| Formula | Space group | Case | Theory | Remark | Result |
|---|---|---|---|---|---|
| am-InGaZnO₄ | - | O atom (bonded to 2 In, 1 Ga and 1 Zn; 2.88 Å from the defect) at an O vacancy (charge 0; the missing O was bonded to 3 In and 1 Ga; nearest metals Ga at 1.8 Å, In at 2.0 Å, In at 2.3 Å, In at 2.6 Å and Ga at 3.6 Å) | HSE06 on r2SCAN geometries | such values missed their lab check; a learned potential made the glass; it may ionize in a larger cell | quadrupole coupling C_Q of ¹⁷O 4.48 MHz |
| pristine MgO(100) | - | N atom (in C2H6N; bonded to 2 C, and to Mg of the surface) of the adsorbed product of the step SiMe3(NMe2) → SiMe3* + NMe2*, coverage 0.71 per nm² | HSE06 ΔSCF on r2SCAN+rVV10 geometries | not checked against measurements; the product may have lower forms | core-level N 1s binding-energy shift (relative to N bonded to 2 C and Si in gaseous SiMe3(NMe2)) -3.37 eV |
| Ta | Im3̄m, no. 229 | exchange of a solute Al atom with a neighboring Ta vacancy, 2.86 Å jump with fractional vector 0.5, 0.5, 0.5 | r²SCAN | not checked against measurements | energy barrier 0.76 eV |
| initially bare monoclinic ZrO2(-111), after adsorbing 10.5 HBr per nm² | - | reaction HBr(g) → HBr(surface, split or whole), 1.33 nm² cell | HSE06//r2SCAN+rVV10 | not checked against measurements; a rebuilt layer, which a real surface needn't reach | mean reaction energy (from zero up to this coverage) -0.75 eV; mean reaction energy (from 6.8 per nm² up to this coverage) -0.06 eV |
| O–Si bond scission of SiO* to O* + Si* over W(110) | - | - | rev-vdW-DF2 | this method missed its lab check | activation barrier from the adsorbed reactant 0.11 eV; energy of the transition state relative to the gas-phase reactant -3.31 eV |
| MoSi2-type Ti₂Pd | I4/mmm, no. 139 | - | RPBE + Boltzmann transport with electron-phonon scattering | the same calculation in r2SCAN missed its lab check | phonon-limited resistivity at 295 K (along a) 15.2 μΩ cm; phonon-limited resistivity at 295 K (along c) 20.0 μΩ cm; phonon-limited resistivity at 295 K (from the conductivity's mean over directions) 16.5 μΩ cm; electron mean free path at 295 K, as ρλ over the phonon-limited resistivity 6.95 nm |
| the reaction SiI2* → SiI* + I* on Ni/Si-terminated NiSi(111) | - | - | rev-vdW-DF2 | not checked against measurements; the surface itself rearranges; a bond is so stretched that an adsorbate may be little more than its pieces | reaction energy (each species adsorbed separately) -0.83 eV |
| gaseous TaF5(OH2) | - | name: aquapentafluorotantalum | ωB97X-D3(BJ) | - | Hirshfeld charge on the Ta atom 0.89 e; least positive Hirshfeld charge on one F atom -0.24 e; most positive Hirshfeld charge on one F atom -0.19 e; Hirshfeld charge on the aqua ligand 0.28 e |